Y2WO6 (space group P212121) by DFT (r2SCAN) → largest squared electromechanical coupling factor for thickness-shear vibration 1.7 %, maximum effective transverse piezoelectric coefficient e31,f 0.69 C/m2, maximum piezoelectric energy-harvesting figure of merit (FOM) 3.0 GPa
CrW2Se2S4 (space group R3m) by PBEsol+U → largest squared electromechanical coupling factor for thickness-shear vibration 1.5 %, maximum effective transverse piezoelectric coefficient e31,f 0.52 C/m2, maximum piezoelectric energy-harvesting figure of merit (FOM) 0.73 GPa
Mg2InVN4 (space group Pmn2_1, No. 31) by DFT (r2SCAN) → largest squared electromechanical coupling factor for thickness-shear vibration 6.1 %, maximum effective transverse piezoelectric coefficient e31,f 1.06 C/m2, maximum piezoelectric energy-harvesting figure of merit (FOM) 9.2 GPa
trigonal tellurium by r²SCAN+rVV10 and r²SCAN → largest squared electromechanical coupling factor for thickness-shear vibration 24.2 %, maximum effective transverse piezoelectric coefficient e31,f 1.33 C/m2, maximum piezoelectric energy-harvesting figure of merit (FOM) 4.8 GPa